Calculated properties

InAlPSb (space group P3m1), neutral P-on-Sb antisite, 36-atom cell, from the pure elements; LAK (remark: doubtful: it includes the strain energy of another functional's geometry); energy of formation: -1.26 eV
SnAuAgBaSe4 (space group C2), neutral Ag vacancy, 32-atom cell, from the pure elements; DFT-r2SCAN; energy of formation: 0.56 eV
MoRb2Br5I (space group I4mm), neutral Mo vacancy, 36-atom cell, from the pure elements; vdW-DF2 (remark: doubtful: it includes the strain energy of another functional's geometry); energy of formation: 3.69 eV
Ca2ScRh7P3 (space group I-4m2), neutral Ca vacancy, 26-atom cell, from the pure elements; MACE-MPA-0 (machine-learned potential); energy of formation: 3.62 eV
Cu2Pt2La3Ge4 (space group Immm), neutral La interstitial, 33-atom cell, from the pure elements; DFT-r2SCAN; energy of formation: 2.66 eV
Mn4MoTi (space group F-43m), neutral antisite Ti on the Mo sublattice, 24-atom cell, from the pure elements; AM05 (remark: doubtful: it includes the strain energy of another functional's geometry); energy of formation: -0.65 eV
In4ZnMgO8 (space group R3m), neutral O vacancy (next to 2 In, 1 Mg and 1 Zn), 28-atom cell, from the pure elements; DFT-HSE06; energy of formation: 4.32 eV
W3MoS7Se (space group Pm), neutral W-on-S antisite (site 5 of 7), 24-atom cell, from the pure elements; optB88-vdW (remark: doubtful: it includes the strain energy of another functional's geometry); energy of formation: 6.28 eV
InAu6Hf (space group C2/m), neutral Au vacancy (next to 8 Au, 1 Hf and 3 In), 32-atom cell, from the pure elements; WC (remark: doubtful: it includes the strain energy of another functional's geometry); energy of formation: 0.79 eV
Ga3BAs4 (space group P3m1), neutral B vacancy, 32-atom cell, from the pure elements; DFT-r2SCAN; energy of formation: 0.74 eV
MoTi3Si4 (space group Cmc21), neutral B interstitial, 32-atom cell, from the pure elements; DFT-PBEsol; energy of formation: 1.02 eV
Y5BSe4 (space group I4/m), neutral Y vacancy (next to 2 B and 4 Se), 40-atom cell, from the pure elements; DFT-HSE06 (remark: doubtful: it includes the strain energy of another functional's geometry); energy of formation: 3.13 eV
Cs2LiBi (space group Cmcm), neutral Bi vacancy, 32-atom cell, from the pure elements; r²SCAN+rVV10; energy of formation: 3.28 eV
SrAg2Zn (space group R-3m), neutral Zn vacancy, 32-atom cell, from the pure elements; DFT-PBEsol (remark: doubtful); energy of formation: 1.16 eV
LaSr2SbO6 (space group P21/c), neutral Sb vacancy, 40-atom cell, from the pure elements; DFT-r2SCAN; energy of formation: 13.44 eV
SnGa2In2O8 (space group C2/m), neutral O vacancy (next to 1 In and 2 Sn), 39-atom cell, from the pure elements; DFT-r2SCAN; energy of formation: 3.94 eV
SnLa6P2Se3 (space group P-1), neutral Se interstitial, 36-atom cell, from the pure elements; AM05 (remark: doubtful: it includes the strain energy of another functional's geometry); energy of formation: -0.40 eV
Ti2MoBi (space group P4/mmm), neutral Mo-on-Ti antisite, 32-atom cell, from the pure elements; optB86b-vdW (remark: doubtful: it includes the strain energy of another functional's geometry); energy of formation: 1.28 eV
Cd2CaCs2S4 (space group C2/m), neutral S vacancy (3-fold site), 36-atom cell, from the pure elements; r²SCAN+rVV10; energy of formation: 2.86 eV
AlCr7VTa3 (space group P3m1), neutral Cr vacancy (site 2 of 3), 36-atom cell, from the pure elements; DFT-HSE06 (remark: doubtful: it includes the strain energy of another functional's geometry); energy of formation: 2.25 eV
CuAu3Ba2 (space group Fmmm), neutral H interstitial, 36-atom cell, from the pure elements; BEEF-vdW (remark: doubtful: it includes the strain energy of another functional's geometry); energy of formation: 0.15 eV
Cd4Zn4S5Te3 (space group P3m1), neutral S vacancy (site 1 of 5), 48-atom cell, from the pure elements; DFT-HSE06; energy of formation: 3.16 eV
W3MoS5Te3 (space group P3m1), neutral S vacancy (site 1 of 5), 36-atom cell, from the pure elements; DFT (LDA) (remark: doubtful: it includes the strain energy of another functional's geometry); energy of formation: 4.00 eV
Sn2AuSb (space group R3m), neutral Au vacancy, 28-atom cell, from the pure elements; MS-B86bl (remark: doubtful: it includes the strain energy of another functional's geometry); energy of formation: 0.73 eV
Zn5MgS5Te (space group P3m1), neutral S vacancy (site 1 of 5), 48-atom cell, from the pure elements; PET-OMat-S (machine-learned potential); energy of formation: 3.84 eV
BaLiSb (space group P63/mmc), neutral Sb vacancy, 24-atom cell, from the pure elements; DFT-r2SCAN (remark: doubtful: it includes the strain energy of another functional's geometry); energy of formation: 4.29 eV
AlGa3N2As2 (space group Pm), neutral Li interstitial, 32-atom cell, from the pure elements; DFT-r2SCAN (remark: doubtful: a reported test of magnetic order or of stability may not show what is said of it); energy of formation: -0.74 eV
SrSbAsO6 (space group P312), neutral O vacancy, 27-atom cell, from the pure elements; DFT-r2SCAN; energy of formation: 3.58 eV
Pt5ZnAl2 (space group Cmmm), neutral Al-on-Zn antisite, 32-atom cell, from the pure elements; r²SCAN+rVV10; energy of formation: -1.07 eV
AuKRbSb (space group Ama2), neutral antisite K on the Au sublattice, 32-atom cell, from the pure elements; DFT (LDA) (remark: doubtful: it includes the strain energy of another functional's geometry); energy of formation: 0.58 eV
WMnCu6Se8 (space group P-4m2), neutral Se interstitial, 32-atom cell, from the pure elements; r²SCAN+rVV10 (remark: doubtful: it includes the strain energy of another functional's geometry); energy of formation: 1.10 eV
calcium metagermanate (CaGeO3) (space group R-3), neutral Ge vacancy, 40-atom cell, from the pure elements; DFT (LDA) (remark: doubtful: it includes the strain energy of another functional's geometry); energy of formation: 11.96 eV